HSE06 + spin-orbit coupling run on ordered GeTe0.5Se0.5 (Pmc2_1), conduction electrons finished: absolute Seebeck coefficient S(T = 900 K) at doping level N = 1e+18 cm⁻³ = 55 uV/K, absolute Seebeck coefficient S(T = 900 K) at doping level N = 1e+19 cm⁻³ = -117 uV/K, absolute Seebeck coefficient S(T = 900 K) at doping level N = 1e+20 cm⁻³ = -201 uV/K, absolute Seebeck coefficient S(T = 900 K) at doping level N = 1e+21 cm⁻³ = -98 uV/K